Relaxed structures from a DFT study of the reaction SiH3(NiPr2) → SiH3* + NiPr2* (dissociative adsorption) on bare AlN(10-10)

They can include metastable forms and reference structures, such as a clean host or a free molecule. Learned potentials proposed many of the starting structures, and made any amorphous part.

A slab (Al48C6H17N49Si), relaxed in r2SCAN+rVV10 with the first 48 atoms held:
121
Lattice="10.556 0 0 -4.6852 8.7729 0 0 0 27.5" pbc="T T F"
N 8.3 0.931 6.001
N 0.482 2.393 6
N 3.22 3.856 6
N 5.958 5.318 6
N -1.861 6.78 6
N 0.877 8.242 6
Al 1.306 0.851 6.201
Al 4.044 2.313 6.201
Al 6.782 3.775 6.202
Al -1.037 5.237 6.201
Al 1.701 6.699 6.201
Al 4.439 8.161 6.201
Al 6.656 0.716 6.763
N 3.024 0.928 6.84
Al -1.162 2.178 6.763
N 5.762 2.39 6.84
Al 1.576 3.64 6.763
N -2.057 3.853 6.84
Al 4.313 5.102 6.763
N 0.681 5.315 6.84
Al -3.505 6.564 6.763
N 3.419 6.777 6.84
Al -0.767 8.026 6.763
N -4.399 8.239 6.84
N 6.92 0.221 8.64
N -0.898 1.683 8.64
N 1.84 3.146 8.64
N 4.577 4.608 8.64
N -3.241 6.07 8.64
N -0.503 7.532 8.64
Al -0.009 0.019 8.68
Al 2.728 1.482 8.68
Al 5.466 2.944 8.681
Al -2.352 4.406 8.681
Al 0.386 5.868 8.68
Al 3.124 7.33 8.68
Al 5.277 0.003 9.512
N 1.644 0.218 9.535
Al 8.015 1.465 9.512
N 4.381 1.68 9.535
Al 0.197 2.927 9.512
N 7.119 3.143 9.536
Al 2.934 4.389 9.512
N -0.699 4.605 9.535
Al 5.673 5.851 9.512
N 2.039 6.067 9.535
Al -2.146 7.314 9.512
N 4.777 7.529 9.535
Al 1.371 0.736 11.337
N 8.279 0.95 11.331
Al 4.104 2.205 11.329
N 0.478 2.416 11.321
Al 6.841 3.658 11.346
N 3.211 3.874 11.313
Al -0.978 5.125 11.346
N 5.942 5.333 11.331
Al 1.76 6.585 11.34
N -1.866 6.806 11.33
Al 4.499 8.046 11.342
N 0.868 8.259 11.318
Al 6.626 0.725 12.205
N 3.031 0.952 12.207
Al -1.179 2.213 12.168
N 5.738 2.4 12.227
Al 1.565 3.695 12.185
N 8.482 3.876 12.224
Al 4.275 5.135 12.197
N 0.661 5.348 12.212
Al -3.519 6.598 12.18
N 3.401 6.806 12.207
Al -0.761 8.054 12.208
N -4.408 8.264 12.204
N 6.908 0.195 14.045
Al 2.688 1.46 13.999
N -0.886 1.661 14.01
Al 5.502 2.95 14.035
N 1.854 3.138 13.983
N 4.575 4.579 14.011
N -3.215 6.049 14.031
N -0.476 7.531 14.04
Al -2.329 4.372 14.102
Al 0.425 5.832 14.085
Al 3.137 7.273 14.072
Al -4.676 8.757 14.07
Al 7.956 1.568 14.637
Al 0.15 3.046 14.632
Al 5.607 5.955 14.632
Al -2.192 7.433 14.682
N 1.656 0.219 14.821
N 4.795 7.502 14.824
N 4.369 1.67 14.891
N 7.12 3.112 14.864
Al 2.892 4.443 14.898
N -0.682 4.586 14.867
N 2.053 6.048 14.865
Al 0.605 8.748 14.932
H 3.238 3.601 16.318
H -1.221 6.589 16.488
Si 4.177 1.871 16.599
H 2.868 7.74 16.638
H -2.104 8.184 16.82
N 5.203 0.191 16.929
H 8.597 0.33 17.02
H 6.71 1.61 16.987
H 1.127 6.287 17.235
C -1.456 7.393 17.214
H 2.916 1.528 17.289
H 5.05 2.81 17.321
C 3.036 8.537 17.359
C 6.507 0.685 17.541
C -0.153 7.938 17.806
H -2.023 6.889 17.999
C 0.732 6.743 18.148
H 3.333 8.063 18.296
H 0.127 5.997 18.668
H -0.434 8.457 18.73
H 1.565 7.002 18.797
C 6.364 1.095 19.005
H 5.521 1.765 19.175
H 7.273 1.62 19.305
H 6.259 0.228 19.658

A slab (Al48C6H17N49Si), relaxed in r2SCAN+rVV10 with the first 48 atoms held:
121
Lattice="10.556 0 0 -4.6852 8.7729 0 0 0 27.5" pbc="T T F"
N 8.3 0.931 6.001
N 0.482 2.393 6
N 3.22 3.856 6
N 5.958 5.318 6
N -1.861 6.78 6
N 0.877 8.242 6
Al 1.306 0.851 6.201
Al 4.044 2.313 6.201
Al 6.782 3.775 6.202
Al -1.037 5.237 6.201
Al 1.701 6.699 6.201
Al 4.439 8.161 6.201
Al 6.656 0.716 6.763
N 3.024 0.928 6.84
Al -1.162 2.178 6.763
N 5.762 2.39 6.84
Al 1.576 3.64 6.763
N -2.057 3.853 6.84
Al 4.313 5.102 6.763
N 0.681 5.315 6.84
Al -3.505 6.564 6.763
N 3.419 6.777 6.84
Al -0.767 8.026 6.763
N -4.399 8.239 6.84
N 6.92 0.221 8.64
N -0.898 1.683 8.64
N 1.84 3.146 8.64
N 4.577 4.608 8.64
N -3.241 6.07 8.64
N -0.503 7.532 8.64
Al -0.009 0.019 8.68
Al 2.728 1.482 8.68
Al 5.466 2.944 8.681
Al -2.352 4.406 8.681
Al 0.386 5.868 8.68
Al 3.124 7.33 8.68
Al 5.277 0.003 9.512
N 1.644 0.218 9.535
Al 8.015 1.465 9.512
N 4.381 1.68 9.535
Al 0.197 2.927 9.512
N 7.119 3.143 9.536
Al 2.934 4.389 9.512
N -0.699 4.605 9.535
Al 5.673 5.851 9.512
N 2.039 6.067 9.535
Al -2.146 7.314 9.512
N 4.777 7.529 9.535
Al 1.371 0.737 11.344
N 8.282 0.951 11.33
Al 4.1 2.203 11.33
N 0.478 2.415 11.328
Al 6.84 3.657 11.341
N 3.208 3.872 11.313
Al -0.977 5.123 11.344
N 5.941 5.332 11.323
Al 1.762 6.585 11.339
N -1.865 6.808 11.333
Al 4.5 8.05 11.343
N 0.869 8.259 11.317
Al 6.629 0.728 12.203
N 3.029 0.953 12.226
Al -1.181 2.209 12.179
N 5.736 2.399 12.215
Al 1.568 3.69 12.196
N 8.483 3.874 12.212
Al 4.274 5.136 12.188
N 0.663 5.346 12.207
Al 7.03 6.597 12.169
N 3.405 6.809 12.203
Al -0.757 8.058 12.206
N -4.408 8.266 12.219
N 6.91 0.2 14.03
Al 2.697 1.458 14.033
N 9.666 1.656 14.029
Al 5.505 2.959 14.015
N 1.859 3.135 14.005
N 4.575 4.586 13.991
N -3.229 6.045 14.011
Al 8.22 4.368 14.083
Al 0.423 5.829 14.074
Al 3.134 7.276 14.066
N -0.47 7.532 14.05
Al 5.877 8.755 14.095
Al 0.146 3.048 14.635
Al 5.598 5.955 14.631
Al -2.199 7.423 14.63
Al 7.948 1.565 14.674
N 7.114 3.121 14.841
N -0.69 4.585 14.842
N 2.049 6.055 14.847
N 1.666 0.201 14.858
N 4.389 1.672 14.897
Al 2.905 4.46 14.907
N 4.783 7.503 14.851
Al 0.622 8.755 14.931
H 3.333 3.722 16.334
H 3.325 8.654 16.442
Si 4.316 1.912 16.608
H 0.732 6.358 16.691
H 7.6 1.651 16.812
H -1.357 8.058 16.789
N 5.179 0.213 16.978
C 7.69 0.616 17.191
H 5.266 2.848 17.228
H 3.034 1.703 17.298
H -0.795 5.832 17.392
C 0.023 6.546 17.501
C -0.519 7.972 17.501
C 6.386 0.236 17.888
H 8.495 0.649 17.929
H 1.824 7.98 18.23
H 0.526 6.322 18.446
H 6.543 2.17 18.882
C -1.132 8.256 18.873
H 3.148 0.488 18.973
H -1.953 7.55 19.014
C 6.241 1.149 19.117
H 5.231 1.184 19.512
H -0.413 8.072 19.671
H 6.899 0.784 19.909

A slab (Al48C6H17N49Si), relaxed in r2SCAN+rVV10 with the first 48 atoms held:
121
Lattice="10.556 0 0 -4.6852 8.7729 0 0 0 27.5" pbc="T T F"
N 8.3 0.931 6.001
N 0.482 2.393 6
N 3.22 3.856 6
N 5.958 5.318 6
N -1.861 6.78 6
N 0.877 8.242 6
Al 1.306 0.851 6.201
Al 4.044 2.313 6.201
Al 6.782 3.775 6.202
Al -1.037 5.237 6.201
Al 1.701 6.699 6.201
Al 4.439 8.161 6.201
Al 6.656 0.716 6.763
N 3.024 0.928 6.84
Al -1.162 2.178 6.763
N 5.762 2.39 6.84
Al 1.576 3.64 6.763
N -2.057 3.853 6.84
Al 4.313 5.102 6.763
N 0.681 5.315 6.84
Al -3.505 6.564 6.763
N 3.419 6.777 6.84
Al -0.767 8.026 6.763
N -4.399 8.239 6.84
N 6.92 0.221 8.64
N -0.898 1.683 8.64
N 1.84 3.146 8.64
N 4.577 4.608 8.64
N -3.241 6.07 8.64
N -0.503 7.532 8.64
Al -0.009 0.019 8.68
Al 2.728 1.482 8.68
Al 5.466 2.944 8.681
Al -2.352 4.406 8.681
Al 0.386 5.868 8.68
Al 3.124 7.33 8.68
Al 5.277 0.003 9.512
N 1.644 0.218 9.535
Al 8.015 1.465 9.512
N 4.381 1.68 9.535
Al 0.197 2.927 9.512
N 7.119 3.143 9.536
Al 2.934 4.389 9.512
N -0.699 4.605 9.535
Al 5.673 5.851 9.512
N 2.039 6.067 9.535
Al -2.146 7.314 9.512
N 4.777 7.529 9.535
Al 1.371 0.737 11.344
N 8.282 0.951 11.329
Al 4.1 2.203 11.33
N 0.478 2.415 11.328
Al 6.84 3.657 11.341
N 3.208 3.872 11.313
Al -0.977 5.123 11.344
N 5.941 5.332 11.323
Al 1.762 6.585 11.339
N -1.865 6.808 11.333
Al 4.5 8.05 11.343
N 0.869 8.259 11.317
Al 6.629 0.728 12.203
N 3.029 0.953 12.226
Al -1.181 2.209 12.179
N 5.736 2.399 12.215
Al 1.568 3.69 12.196
N 8.482 3.873 12.212
Al 4.274 5.136 12.189
N 0.663 5.346 12.207
Al 7.03 6.597 12.169
N 3.405 6.808 12.202
Al -0.757 8.058 12.207
N -4.408 8.266 12.219
N 6.911 0.2 14.029
Al 2.698 1.458 14.034
N 9.666 1.656 14.029
Al 5.505 2.959 14.016
N 1.859 3.135 14.005
N 4.575 4.585 13.991
N 7.327 6.044 14.011
Al 8.221 4.368 14.083
Al 0.423 5.829 14.074
Al 3.134 7.276 14.066
N -0.469 7.532 14.051
Al 5.877 8.755 14.095
Al 0.147 3.047 14.635
Al 5.598 5.954 14.631
Al -2.199 7.423 14.63
Al 7.948 1.565 14.674
N 7.114 3.121 14.841
N -0.69 4.584 14.843
N 2.049 6.055 14.846
N 1.666 0.2 14.857
N 4.389 1.672 14.897
Al 2.904 4.46 14.907
N 4.784 7.503 14.85
Al 0.623 8.754 14.932
H 3.328 3.725 16.336
H 3.33 8.645 16.443
Si 4.318 1.909 16.609
H 0.738 6.36 16.689
H 7.613 1.646 16.803
H -1.352 8.058 16.798
N 5.185 0.214 16.978
C 7.698 0.612 17.188
H 5.264 2.85 17.226
H 3.036 1.7 17.299
H -0.783 5.832 17.402
C 0.035 6.547 17.504
C -0.51 7.973 17.505
C 6.393 0.242 17.887
H 8.503 0.646 17.925
H 1.829 7.989 18.237
H 0.545 6.326 18.444
H 6.566 2.18 18.871
C -1.113 8.257 18.881
H 3.164 0.488 18.984
H -1.93 7.547 19.031
C 6.251 1.164 19.109
H 5.238 1.215 19.497
H -0.386 8.078 19.674
H 6.898 0.796 19.908

A slab (Al48C6H17N49Si), relaxed in r2SCAN+rVV10 with the first 48 atoms held:
121
Lattice="10.556 0 0 -4.6852 8.7729 0 0 0 27.5" pbc="T T F"
N 8.3 0.931 6.001
N 0.482 2.393 6
N 3.22 3.856 6
N 5.958 5.318 6
N -1.861 6.78 6
N 0.877 8.242 6
Al 1.306 0.851 6.201
Al 4.044 2.313 6.201
Al 6.782 3.775 6.202
Al -1.037 5.237 6.201
Al 1.701 6.699 6.201
Al 4.439 8.161 6.201
Al 6.656 0.716 6.763
N 3.024 0.928 6.84
Al -1.162 2.178 6.763
N 5.762 2.39 6.84
Al 1.576 3.64 6.763
N -2.057 3.852 6.84
Al 4.313 5.102 6.763
N 0.681 5.315 6.84
Al -3.505 6.564 6.763
N 3.419 6.777 6.84
Al -0.767 8.026 6.763
N -4.399 8.239 6.84
N 6.92 0.221 8.64
N -0.898 1.683 8.64
N 1.84 3.146 8.64
N 4.577 4.608 8.64
N -3.241 6.07 8.64
N -0.503 7.532 8.64
Al -0.01 0.019 8.68
Al 2.728 1.482 8.68
Al 5.466 2.944 8.681
Al -2.352 4.406 8.681
Al 0.386 5.868 8.68
Al 3.124 7.33 8.68
Al 5.277 0.003 9.512
N 1.644 0.218 9.535
Al 8.015 1.465 9.512
N 4.381 1.68 9.535
Al 0.197 2.927 9.512
N 7.119 3.143 9.536
Al 2.934 4.389 9.512
N -0.699 4.605 9.535
Al 5.673 5.851 9.512
N 2.038 6.067 9.535
Al -2.146 7.314 9.512
N 4.776 7.529 9.535
Al 1.371 0.732 11.343
N 8.291 0.949 11.318
Al 4.102 2.202 11.344
N 0.481 2.416 11.322
Al 6.839 3.666 11.34
N 3.22 3.882 11.331
Al -0.978 5.127 11.342
N 5.947 5.335 11.324
Al 1.763 6.579 11.343
N -1.885 6.794 11.331
Al 4.504 8.04 11.342
N 0.86 8.255 11.321
Al 6.633 0.75 12.16
N 3.013 0.954 12.219
Al -1.176 2.215 12.16
N 5.749 2.417 12.213
Al 1.569 3.68 12.18
N -2.07 3.878 12.211
Al 4.313 5.142 12.215
N 0.665 5.337 12.219
Al 7.015 6.587 12.215
N 3.406 6.797 12.205
Al -0.797 8.055 12.177
N -4.409 8.263 12.207
N 6.924 0.19 13.988
N -0.876 1.665 13.989
N 1.863 3.134 14.024
N -0.505 7.501 14.02
Al 2.742 1.449 14.092
Al 5.485 2.916 14.075
Al 8.216 4.376 14.067
N 4.609 4.604 14.056
Al 0.407 5.833 14.088
N 7.298 6.042 14.056
Al 3.151 7.294 14.057
Al 5.878 8.754 14.065
Al 5.212 0.114 14.624
Al 7.967 1.555 14.615
Al 0.14 3.042 14.631
Al 2.891 4.506 14.702
Al -2.223 7.424 14.679
N 7.144 3.098 14.845
N 4.77 7.545 14.837
N 1.642 0.211 14.859
N 4.396 1.659 14.857
N -0.693 4.581 14.868
Al 5.61 5.962 14.894
N 2.049 6.06 14.854
H 7.468 4.527 16.47
H -1.53 6.138 16.526
H 3.465 4.229 16.675
H 3.299 6.679 16.808
H -2.906 7.335 16.761
H 5.489 2.913 16.988
N 5.771 5.558 17.057
C -2.389 6.445 17.148
H 5.618 7.649 17.174
C 7.249 5.224 17.284
Si 4.772 4.113 17.415
C 5.267 6.811 17.78
C 3.745 6.875 17.783
H -1.966 6.766 18.103
H 3.452 7.887 18.072
H -1.915 4.167 18.486
H 3.314 6.196 18.526
H 7.022 3.517 18.637
C 7.587 4.449 18.557
H 4.393 4.063 18.849
C 5.764 6.96 19.213
H -3.714 7.077 19.289
H 7.452 5.02 19.473
H 5.308 7.863 19.626
H 5.453 6.122 19.84

A slab (Al48C6H17N49Si), relaxed in r2SCAN+rVV10 with the first 48 atoms held:
121
Lattice="10.556 0 0 -4.6852 8.7729 0 0 0 27.5" pbc="T T F"
N 8.3 0.931 6.001
N 0.482 2.393 6
N 3.22 3.856 6
N 5.958 5.318 6
N -1.861 6.78 6
N 0.877 8.242 6
Al 1.306 0.851 6.201
Al 4.044 2.313 6.201
Al 6.782 3.775 6.202
Al -1.037 5.237 6.201
Al 1.701 6.699 6.201
Al 4.439 8.161 6.201
Al 6.656 0.716 6.763
N 3.024 0.928 6.84
Al -1.162 2.178 6.763
N 5.762 2.39 6.84
Al 1.576 3.64 6.763
N -2.057 3.853 6.84
Al 4.313 5.102 6.763
N 0.681 5.315 6.84
Al -3.505 6.564 6.763
N 3.419 6.777 6.84
Al -0.767 8.026 6.763
N -4.399 8.239 6.84
N 6.92 0.221 8.64
N -0.898 1.683 8.64
N 1.84 3.146 8.64
N 4.577 4.608 8.64
N -3.241 6.07 8.64
N -0.503 7.532 8.64
Al -0.009 0.019 8.68
Al 2.728 1.482 8.68
Al 5.466 2.944 8.681
Al -2.352 4.406 8.681
Al 0.386 5.868 8.68
Al 3.124 7.33 8.68
Al 5.277 0.003 9.512
N 1.644 0.218 9.535
Al 8.015 1.465 9.512
N 4.381 1.68 9.535
Al 0.197 2.927 9.512
N 7.119 3.143 9.536
Al 2.934 4.389 9.512
N -0.699 4.605 9.535
Al 5.673 5.851 9.512
N 2.039 6.067 9.535
Al -2.146 7.314 9.512
N 4.777 7.529 9.535
Al 1.373 0.738 11.345
N 8.285 0.953 11.325
Al 4.101 2.206 11.332
N 0.482 2.416 11.324
Al 6.838 3.66 11.347
N 3.212 3.874 11.313
Al -0.98 5.123 11.344
N 5.94 5.332 11.331
Al 1.763 6.582 11.34
N -1.871 6.804 11.327
Al 4.502 8.047 11.342
N 0.866 8.257 11.312
Al 6.626 0.733 12.183
N 3.03 0.959 12.227
Al -1.174 2.215 12.168
N 5.734 2.405 12.233
Al 1.574 3.688 12.197
N 8.48 3.876 12.225
Al 4.276 5.128 12.204
N 0.663 5.339 12.203
Al 7.032 6.596 12.181
N 3.408 6.802 12.202
Al -0.769 8.058 12.193
N -4.408 8.265 12.217
N 6.926 0.199 13.992
Al 2.703 1.464 14.041
N -0.88 1.667 14.01
N 1.868 3.148 14.007
N 4.561 4.583 14.024
N -3.23 6.049 14.035
N -0.494 7.514 14.006
Al 5.494 2.949 14.052
Al 8.22 4.372 14.104
Al 0.413 5.824 14.06
Al 3.144 7.283 14.058
Al -4.675 8.762 14.087
Al 7.954 1.576 14.616
Al 0.157 3.048 14.64
Al 5.593 5.96 14.645
Al -2.199 7.433 14.671
N 1.659 0.218 14.848
N 2.021 6.099 14.848
N 4.412 1.617 14.923
N 7.115 3.112 14.872
N -0.686 4.585 14.861
N 4.784 7.516 14.855
Al 0.646 8.674 14.865
Al 2.872 4.487 14.953
H 7.368 0.512 16.423
H 3.178 3.823 16.421
H -1.123 6.533 16.378
Si 4.384 1.679 16.645
N 5.37 0.069 16.904
H -2.004 8.082 16.889
H 2.61 6.91 17.08
C -1.324 7.27 17.176
C 6.835 0.245 17.35
H 3.09 1.409 17.295
H 5.135 2.74 17.319
H 0.673 6.925 17.746
C 0.001 7.782 17.75
H 7.09 2.358 17.845
C 2.815 7.718 17.784
H 3.893 7.886 17.772
H -1.842 6.69 17.943
C 7.123 1.384 18.331
H 8.132 1.24 18.72
H 2.527 7.427 18.796
H 3.82 0.333 19.247
H 6.437 1.398 19.176
C -0.207 8.236 19.192
H 0.732 8.48 19.682
H -0.672 7.428 19.76

A slab (Al48C6H17N49Si), relaxed in r2SCAN+rVV10 with the first 48 atoms held:
121
Lattice="10.556 0 0 -4.6852 8.7729 0 0 0 27.5" pbc="T T F"
N 8.3 0.931 6.001
N 0.482 2.393 6
N 3.22 3.856 6
N 5.958 5.318 6
N -1.861 6.78 6
N 0.877 8.242 6
Al 1.306 0.851 6.201
Al 4.044 2.313 6.201
Al 6.782 3.775 6.202
Al -1.037 5.237 6.201
Al 1.701 6.699 6.201
Al 4.439 8.161 6.201
Al 6.656 0.716 6.763
N 3.024 0.928 6.84
Al -1.162 2.178 6.763
N 5.762 2.39 6.84
Al 1.576 3.64 6.763
N -2.057 3.853 6.84
Al 4.313 5.102 6.763
N 0.681 5.315 6.84
Al -3.505 6.564 6.763
N 3.419 6.777 6.84
Al -0.767 8.026 6.763
N -4.399 8.239 6.84
N 6.92 0.221 8.64
N -0.898 1.683 8.64
N 1.84 3.146 8.64
N 4.577 4.608 8.64
N -3.241 6.07 8.64
N -0.503 7.532 8.64
Al -0.009 0.019 8.68
Al 2.728 1.482 8.68
Al 5.466 2.944 8.681
Al -2.352 4.406 8.681
Al 0.386 5.868 8.68
Al 3.124 7.33 8.68
Al 5.277 0.003 9.512
N 1.644 0.218 9.535
Al 8.015 1.465 9.512
N 4.381 1.68 9.535
Al 0.197 2.927 9.512
N 7.119 3.143 9.536
Al 2.934 4.389 9.512
N -0.699 4.605 9.535
Al 5.673 5.851 9.512
N 2.039 6.067 9.535
Al -2.146 7.314 9.512
N 4.777 7.529 9.535
Al 1.371 0.737 11.341
N 8.281 0.951 11.333
Al 4.102 2.204 11.331
N 0.479 2.416 11.323
Al 6.84 3.657 11.343
N 3.21 3.874 11.313
Al -0.979 5.123 11.344
N 5.941 5.332 11.324
Al 1.762 6.585 11.34
N -1.866 6.806 11.332
Al 4.501 8.049 11.343
N 0.868 8.259 11.32
Al 6.627 0.726 12.207
N 3.029 0.952 12.218
Al -1.177 2.212 12.171
N 5.739 2.399 12.221
Al 1.567 3.692 12.192
N 8.481 3.873 12.218
Al 4.275 5.138 12.192
N 0.661 5.346 12.206
Al 7.031 6.596 12.172
N 3.404 6.81 12.204
Al -0.76 8.056 12.206
N -4.407 8.266 12.215
N 6.906 0.196 14.049
Al 2.693 1.457 14.019
N -0.881 1.659 14.015
Al 5.505 2.958 14.025
N 1.856 3.133 13.995
N 4.579 4.586 13.996
N 7.327 6.042 14.016
N -0.474 7.53 14.047
Al -2.332 4.369 14.094
Al 0.423 5.83 14.075
Al 3.135 7.277 14.072
Al -4.675 8.756 14.091
Al 7.957 1.57 14.639
Al 0.149 3.051 14.636
Al 5.598 5.959 14.634
Al -2.199 7.42 14.64
N -0.688 4.587 14.85
N 2.051 6.046 14.837
N 4.786 7.509 14.843
N 1.668 0.2 14.851
N 4.379 1.682 14.881
N 7.12 3.111 14.857
Al 2.901 4.452 14.899
Al 0.599 8.76 14.934
H 3.295 3.705 16.327
Si 4.239 1.89 16.594
H 2.697 7.475 16.695
H 0.646 6.275 16.775
H -1.34 7.982 16.905
N 5.14 0.209 16.952
H 6.887 1.288 17.009
H 2.929 1.644 17.216
H 5.153 2.824 17.271
C 6.469 0.473 17.624
C -0.475 7.977 17.592
C 2.766 8.078 17.6
C 0.074 6.558 17.661
H 3.787 8.461 17.667
H -0.756 5.856 17.762
H 0.718 6.436 18.533
H 2.609 7.414 18.45
H 3.352 0.639 19.027
C 6.386 1.036 19.043
C -1.052 8.363 18.958
H -1.952 7.769 19.124
H 5.637 1.818 19.154
H 7.357 1.465 19.297
H 6.183 0.248 19.766
H -0.357 8.131 19.763

A slab (Al48C6H17N49Si), relaxed in r2SCAN+rVV10 with the first 48 atoms held:
121
Lattice="10.556 0 0 -4.6852 8.7729 0 0 0 27.5" pbc="T T F"
N 8.3 0.931 6.001
N 0.482 2.393 6
N 3.22 3.856 6
N 5.958 5.318 6
N -1.861 6.78 6
N 0.877 8.242 6
Al 1.306 0.851 6.201
Al 4.044 2.313 6.201
Al 6.782 3.775 6.202
Al -1.037 5.237 6.201
Al 1.701 6.699 6.201
Al 4.439 8.161 6.201
Al 6.656 0.716 6.763
N 3.024 0.928 6.84
Al -1.162 2.178 6.763
N 5.762 2.39 6.84
Al 1.576 3.64 6.763
N -2.057 3.853 6.84
Al 4.313 5.102 6.763
N 0.681 5.315 6.84
Al -3.505 6.564 6.763
N 3.419 6.777 6.84
Al -0.767 8.026 6.763
N -4.399 8.239 6.84
N 6.92 0.221 8.64
N -0.898 1.683 8.64
N 1.84 3.146 8.64
N 4.577 4.608 8.64
N -3.241 6.07 8.64
N -0.503 7.532 8.64
Al -0.009 0.019 8.68
Al 2.728 1.482 8.68
Al 5.466 2.944 8.681
Al -2.352 4.406 8.681
Al 0.386 5.868 8.68
Al 3.124 7.33 8.68
Al 5.277 0.003 9.512
N 1.644 0.218 9.535
Al 8.015 1.465 9.512
N 4.381 1.68 9.535
Al 0.197 2.927 9.512
N 7.119 3.143 9.536
Al 2.934 4.389 9.512
N -0.699 4.605 9.535
Al 5.673 5.851 9.512
N 2.039 6.067 9.535
Al -2.146 7.314 9.512
N 4.777 7.529 9.535
Al 1.372 0.737 11.342
N 8.282 0.952 11.329
Al 4.102 2.206 11.331
N 0.481 2.416 11.323
Al 6.838 3.658 11.348
N 3.212 3.874 11.313
Al -0.979 5.124 11.343
N 5.941 5.332 11.331
Al 1.762 6.584 11.339
N -1.869 6.805 11.327
Al 4.501 8.047 11.342
N 0.867 8.258 11.315
Al 6.626 0.73 12.194
N 3.03 0.957 12.219
Al -1.175 2.215 12.168
N 5.734 2.402 12.234
Al 1.572 3.69 12.193
N 8.481 3.876 12.223
Al 4.275 5.13 12.202
N 0.663 5.341 12.203
Al -3.522 6.597 12.181
N 3.406 6.804 12.203
Al -0.767 8.057 12.197
N -4.408 8.265 12.213
N 6.92 0.197 14.019
Al 2.696 1.461 14.025
N -0.88 1.665 14.009
N 1.864 3.145 14
N 4.565 4.582 14.019
N -3.225 6.05 14.032
N -0.487 7.52 14.013
Al 5.494 2.95 14.05
Al -2.333 4.373 14.099
Al 0.418 5.827 14.063
Al 3.142 7.28 14.062
Al -4.674 8.76 14.082
Al 7.957 1.574 14.621
Al 0.156 3.049 14.636
Al 5.597 5.959 14.639
Al -2.195 7.431 14.678
N 1.659 0.217 14.842
N 2.03 6.082 14.848
N 4.788 7.513 14.845
N 4.392 1.63 14.914
N 7.118 3.113 14.864
Al 2.879 4.474 14.941
N -0.684 4.587 14.86
Al 0.63 8.697 14.889
H -1.153 6.505 16.332
H 3.203 3.767 16.392
Si 4.299 1.727 16.633
H 7.085 1.044 16.657
H 2.737 7.257 16.784
N 5.262 0.1 16.935
H -2.052 8.043 16.871
C -1.366 7.228 17.141
H 3.005 1.491 17.3
H 5.143 2.742 17.272
C 6.662 0.418 17.459
C 2.844 7.953 17.617
H 0.66 6.923 17.679
C -0.051 7.751 17.731
H 3.891 8.257 17.668
H -1.884 6.626 17.89
H 2.606 7.432 18.547
H 7.465 2.11 18.552
C 6.756 1.298 18.726
H 5.813 1.757 19.011
C -0.282 8.113 19.196
H 3.731 0.195 19.293
H 7.121 0.714 19.573
H -0.744 7.264 19.703
H 0.643 8.339 19.718

A slab (Al48C6H17N49Si), relaxed in r2SCAN+rVV10 with the first 48 atoms held:
121
Lattice="10.556 0 0 -4.6852 8.7729 0 0 0 27.5" pbc="T T F"
N 8.3 0.931 6.001
N 0.482 2.393 6
N 3.22 3.856 6
N 5.958 5.318 6
N -1.861 6.78 6
N 0.877 8.242 6
Al 1.306 0.851 6.201
Al 4.044 2.313 6.201
Al 6.782 3.775 6.202
Al -1.037 5.237 6.201
Al 1.701 6.699 6.201
Al 4.439 8.161 6.201
Al 6.656 0.716 6.763
N 3.024 0.928 6.84
Al -1.162 2.178 6.763
N 5.762 2.39 6.84
Al 1.576 3.64 6.763
N -2.057 3.852 6.84
Al 4.313 5.102 6.763
N 0.681 5.315 6.84
Al -3.505 6.564 6.763
N 3.419 6.777 6.84
Al -0.767 8.026 6.763
N -4.399 8.239 6.84
N 6.92 0.221 8.64
N -0.898 1.683 8.64
N 1.84 3.146 8.64
N 4.577 4.608 8.64
N -3.241 6.07 8.64
N -0.503 7.532 8.64
Al -0.01 0.019 8.68
Al 2.728 1.482 8.68
Al 5.466 2.944 8.681
Al -2.352 4.406 8.681
Al 0.386 5.868 8.68
Al 3.124 7.33 8.68
Al 5.277 0.003 9.512
N 1.644 0.218 9.535
Al 8.015 1.465 9.512
N 4.381 1.68 9.535
Al 0.197 2.927 9.512
N 7.119 3.143 9.536
Al 2.934 4.389 9.512
N -0.699 4.605 9.535
Al 5.673 5.851 9.512
N 2.038 6.067 9.535
Al -2.146 7.314 9.512
N 4.776 7.529 9.535
Al 1.37 0.733 11.341
N 8.278 0.95 11.328
Al 4.102 2.202 11.325
N 0.473 2.412 11.329
Al 6.843 3.658 11.343
N 3.209 3.874 11.316
Al -0.978 5.127 11.343
N 5.947 5.336 11.33
Al 1.759 6.589 11.339
N -1.862 6.81 11.33
Al 4.497 8.051 11.342
N 0.868 8.258 11.314
Al 6.626 0.724 12.211
N 3.032 0.953 12.212
Al 9.366 2.206 12.183
N 5.734 2.399 12.213
Al 1.56 3.689 12.182
N -2.071 3.877 12.214
Al 4.281 5.14 12.181
N 0.664 5.346 12.212
Al -3.513 6.605 12.184
N 3.403 6.806 12.208
Al -0.754 8.054 12.219
N -4.412 8.266 12.212
N 6.897 0.208 14.027
Al 2.701 1.432 14.007
N 9.652 1.657 14.028
Al 5.518 2.937 14.012
N 1.863 3.123 14.003
N 4.581 4.572 14.005
N -3.215 6.061 14.026
N -0.471 7.548 14.045
Al -2.335 4.375 14.08
Al 0.412 5.847 14.077
Al 3.127 7.294 14.071
Al 5.877 8.759 14.081
Al 0.14 3.038 14.632
Al 5.612 5.958 14.629
Al 7.938 1.559 14.711
Al -2.18 7.432 14.72
N 1.651 0.219 14.835
N 7.113 3.134 14.835
Al 2.887 4.475 14.784
N 2.053 6.043 14.848
N 4.784 7.5 14.842
N 4.38 1.672 14.93
N -0.683 4.584 14.852
Al 0.634 8.728 15.01
H 8.29 0.089 16.24
H 3.334 3.586 16.348
H -1.477 6.284 16.267
Si 4.091 2.175 16.547
H 7.448 1.721 16.695
H -1.807 8.098 16.667
N 0.726 8.527 16.912
C 7.8 0.719 17.006
H 0.643 6.425 16.965
C -1.394 7.129 16.984
H 5.227 2.7 17.321
H 3.043 1.521 17.354
C 0.084 7.26 17.413
H 8.588 0.919 17.735
C 1.967 8.747 17.7
H -2.036 6.829 17.814
H 2.384 7.759 17.94
H 6.477 1.818 18.846
C 0.089 7.01 18.928
C 6.406 0.743 19.016
H -0.309 6.006 19.085
H 5.427 0.545 19.437
H 1.08 7.037 19.376
H -0.559 7.71 19.462
H 7.163 0.477 19.759
